Simulation summary

crystal  symmetry  method  C44 [GPa]  Voigt-Reuss-Hill Poisson ratio ν_VRH  v_L (polycrystal) [km s⁻¹]  polycrystalline shear wave velocity [km s⁻¹]  Debye temperature (elastic) [K]
CaSc2CSn  P4/mmm  PET-OMAD-S (machine-learned potential)  59.24  0.166  6.426  4.066  492.4
LaCo2Ga2  P4/nmm  PET-OMat-S (machine-learned potential)  24.10  0.392  4.165  1.756  228.2
Sr6CTeCl6  P4/mmm  PBEsol  11.89  0.262  4.205  2.388  253.4
Ce2CoRuSi2  P-4m2  MACE-MPA-0 (machine-learned potential)  10.62  0.325  3.817  1.944  242.5